HSEsol run on Sn2ZrGeO8 [Pmm2] finished: calculated direct band gap = 2.050 eV
HSE06 run on HfO₄Ti [I4̄m2, #119] finished: calculated direct band gap = 3.984 eV
HSE06@PBE run on GeSiO4 [Ima2], on the lattice of SnSiO4 finished: calculated direct band gap = 4.430 eV
HSE06@PBE run on BiGeSbTe₄, atomically thin sheet, uniaxial ε = -1.5% along the shortest lattice translation finished: calculated direct band gap = 0.918 eV
PBEsol run on Be₃CaO₄ [P6̄2c, #190] finished: calculated direct band gap = 3.784 eV
WC run on LaLuO₃ [P3m1, #156], -2% (0001) biaxial strain finished: calculated direct band gap = 4.305 eV; vs lab value: unstrained LaLuO3 (perovskite, Pnma): optical gap = 5.6 eV
rSCAN run on AlGa₃N₆Y₂ [P3m1, #156] finished: calculated direct band gap = 1.943 eV
HSE06@PBE run on AlAs₂Ga [P3m1, #156], lattice fixed to that of GaAlP₂ finished: calculated direct band gap = 2.072 eV